{"compound": "SiO2 on (110)-oriented Si", "system": "Si dangling bond (backed by three Si, a centre of the Pb family) near the interface, 0.9 Å into the Si from interface 1, total charge 0, reaction: Si• + H2S → Si-SH + H", "method": "r2SCAN", "remark": "one path at one site in one model; the bonds that change differ from those named; the released atom ends up bonded, not free; not checked against measurements", "saddle-point energy relative to the neutral dangling bond and H2S at infinite separation [eV]": 0.95}
{"compound": "SiO2 on pseudomorphic Si0.75Ge0.25(110) with the in-plane lattice constant of Si", "system": "Si dangling bond (backed by three Si, a centre of the Pb family) near the interface, 0.9 Å into the Si0.75Ge0.25 from interface 1, total charge 0, reaction: Si• + H2S → Si-SH + H", "method": "HISS", "remark": "one path at one site in one model; the bonds that change differ from those named; the released atom ends up bonded, not free; not checked against measurements", "saddle-point energy relative to the neutral dangling bond and H2S at infinite separation [eV]": 1.31}